First-principles data

Within GGA-PBE, a sheet of Ta2Se3S (remark: doubtful) is found to have an E_vac − EF of 5.54 eV.

Within GGA-PBE, a sheet of Ta2V2Se3STe4 (using the Ta2Nb2Se3STe4 cell parameters) is found to have an E_vac − EF of 5.07 eV.

Within r²SCAN, a sheet of NiTe (isotropic in-plane strain of +2.4%) is found to have an E_vac − EF of 4.54 eV.

A sheet of Ca2FeO3Cl (isotropic in-plane strain of +2%) was studied in GGA-PBE, where its E_vac − EF equals 4.80 eV.

Within GGA-PBE, a sheet of WVS2Se2 (using the WMoS2Se2 cell parameters) (remark: doubtful) is found to have an E_vac − EF of 5.38 eV.

A sheet of HfSnS2Se2 was studied in GGA-PBEsol, where its E_vac − EF equals 6.14 eV.

Within RPBE, a sheet of NbSnS4 (+1.5% in-plane uniaxial strain perpendicular to the shortest lattice vector) is found to have an E_vac − EF of 5.62 eV.

A sheet of TiSSe was studied in optB88-vdW (remark: doubtful), where its E_vac − EF equals 5.69 eV.

Within GGA-PBE, a sheet of HfSeTe (isotropic in-plane strain of +2.4%) is found to have an E_vac − EF of 4.90 eV.

Within PW91, a sheet of ZrSeTe (isotropic in-plane strain of +1%) is found to have an E_vac − EF of 4.91 eV.

A sheet of FeS (+1.5% in-plane uniaxial strain perpendicular to the shortest lattice vector, other dimensions fixed) was studied in GGA-PBEsol, where its E_vac − EF equals 4.90 eV.

Within r²SCAN, a sheet of TaSe2 (isotropic in-plane strain of -1%) is found to have an E_vac − EF of 5.51 eV.

Within GGA-PBEsol, a sheet of ReSSe is found to have an E_vac − EF of 4.36 eV.

A sheet of TaMoS4 (isotropic in-plane strain of +3%) was studied in GGA-PBE, where its E_vac − EF equals 6.04 eV.

A sheet of NbS2 (+1% biaxial strain in its plane) was studied in GGA-PBE, where its E_vac − EF equals 6.20 eV.

Within GGA-PBEsol, a sheet of TiMoS2Se2 is found to have an E_vac − EF of 5.18 eV.